Compound, Symmetry, System, Functional, Result
VNiSi, F-43m, -, PBEsol, ΔE_f -0.36 eV per atom
Pt3 Se5 Te1, Cm, biaxially strained by -0.8% in the (010) plane, PBE+D3(BJ), lattice parameter a 11.68 Å; unit cell dimension b 3.842 Å; unit-cell parameter c 8.136 Å; calculated density 10.09 g/cc; mean NN distance 2.538 Å; smallest first-neighbour distance of tellurium 2.636 Å